| Compound | Space group | Case | Functional | Remark | Result |
|---|---|---|---|---|---|
| Ga₄BaSb₂O₁₂ | I4/m, #87 | temperature: 600 K | DFT-r2SCAN | - | frequency at which the normalised accumulated lattice thermal conductivity reaches 50% 59 cm-1; frequency at which the normalised accumulated lattice thermal conductivity reaches 90% 216 cm-1 |
| In₉Cu₄Mg₁₁ | Cmmm, #65 | Mg 2p XPS peak, reference: magnesium, in space group 194 | DFT-r2SCAN | - | binding energy below the Fermi energy 49.90 eV; core-electron binding energy shift (ΔCEBE) 0.40 eV; initial-state CLS 0.25 eV; screening contribution to the core-level shift 0.15 eV |
| Ta₂La₃N₅Se₂ | I4/mmm, #139 | - | HSE06 + spin-orbit coupling | - | undoped electrical conductivity over relaxation time along the a axis at 600 K 0.0079 ×10¹⁸ per Ω m s; undoped electrical conductivity over relaxation time along the a axis at 900 K 0.13 ×10¹⁸ per Ω m s; undoped electrical conductivity over relaxation time along the c axis at 600 K 0.00044 ×10¹⁸ per Ω m s; undoped electrical conductivity over relaxation time along the c axis at 900 K 0.0081 ×10¹⁸ per Ω m s |
| fluor-topaz (Al₂SiO₄F₂) | - | - | DFT-r2SCAN | - | rms displacement of O along the a axis at 298 K 0.062 Å; rms displacement u_rms of O along [010] at T = 298 K 0.060 Å; square root of the c-axis mean-square displacement (MSD) of O at 298 K 0.065 Å; rms displacement of F along the a axis at 298 K 0.079 Å; rms displacement u_rms of F along [010] at T = 298 K 0.076 Å; square root of the c-axis mean-square displacement (MSD) of F at 298 K 0.076 Å |
| Ga₂MgBa₂P₄ | C2/m, #12 | - | r2SCAN + spin-orbit coupling | The undoped crystal's own electrons and holes change the coefficient by 10 μV/K or more up to 10¹⁹ per cm³ at 600 K and up to 10²⁰ at 900 K, and the second set's often at heavier doping and lower temperature too. Those values, of which some even have their sign reversed, hang on the gap, and on giving electrons and holes the same relaxation time. r2SCAN usually makes a gap too narrow. HSE06 gives these bands a gap of 0.91 eV | Seebeck coefficient S (undoped, DOS scattering, 300 K) -686 μV/K; Seebeck coefficient S (undoped, DOS scattering, 600 K) -313 μV/K; Seebeck coefficient S (undoped, DOS scattering, 900 K) -237 μV/K |
| Ba₄SiAs₄ | P-43n, #218 | - | r2SCAN+rVV10 | - | maximum phonon frequency 349 cm-1; average phonon wavenumber 127 cm-1; Debye temp. (from avg. phonon frequency) 243 K; widest gap in the phonon density of states 125 cm-1; zero-point vibrational energy (ZPVE) 23.6 meV atom⁻¹; constant-volume specific heat (Cv, 298 K) 0.245 J g⁻¹ K⁻¹ |
| Ga₅As₃Se₃ | Pmm2, #25 | - | r2SCAN and r2SCAN+rVV10 | - | wavenumber of the highest-lying longitudinal polar phonon 299 cm-1 |
| CdC₂O₂N₂H₆I₂ | P-1, #2 | n-type conduction | r2SCAN + spin-orbit coupling | - | 600 K Seebeck coefficient when doped to 1e+18 carriers per cubic centimeter -680 μV/K; 600 K Seebeck coefficient when doped to 1e+19 carriers per cubic centimeter -481 μV/K; 600 K Seebeck coefficient when doped to 1e+20 carriers per cubic centimeter -284 μV/K; 600 K Seebeck coefficient when doped to 1e+21 carriers per cubic centimeter -102 μV/K |
| alpha-Na2S2 | P-62m | - | DFT-r2SCAN | - | wavenumber of the highest-lying longitudinal polar phonon 273 cm-1 |
| Na2MnTiS4 | P2/m | - | DFT-r2SCAN | - | average phonon wavenumber 192 cm-1; Debye temp. (from avg. phonon frequency) 369 K; widest gap in the phonon density of states 0 cm-1; zero-point vibrational energy (ZPVE) 35.7 meV atom⁻¹; constant-volume specific heat (Cv, 298 K) 0.666 J g⁻¹ K⁻¹ |
| NiMgF₄ | I4₁md, #109 | - | r2SCAN+U | - | magnetic moment per atom 0.0 Bohr magnetons per atom |
| Sr2LuIrO6 | P21/c | at 300 K | DFT-r2SCAN | - | phonon frequency at 50% of cumulative κ_lat (grain size 100 nm) 75 cm-1; phonon frequency at 90% of cumulative κ_lat (grain size 100 nm) 182 cm-1 |